With MACE-MPA-0 (machine-learned potential), we obtain for the (1 1 0) surface of HP3-S2Si (13.3 Å thick layer) a surface energy γ of 0.5 J/m^2. With PET-OMAD-S+D3(BJ) (machine-learned potential), we obtain for ordered In0.25Ga0.75Se in P21/m an E_f of -0.5 eV/atom. With rev-vdW-DF2, we obtain for an antimony atom occupying a selenium lattice site (Sb_Se) (next to 3 Nb) in NbSe4W in P-6m2 (1 out of 16) a DOS near EF (about ±0.4 eV) of 0.399 states/eV per atom. Calculations on a silver atom occupying a nickel lattice site (Ag_Ni) in NiPd in C2/m (x_Ag = 12.5%) with PBEsol yield a DOS near EF (about ±0.4 eV) of 1.400 states/eV per atom, a spin polarisation of the electronic states near the Fermi level of -57.65 %, a net spin magnetization integrated over the cell of 7.289 μ_B and a largest atomic spin magnetic moment of 0.831 μ_B.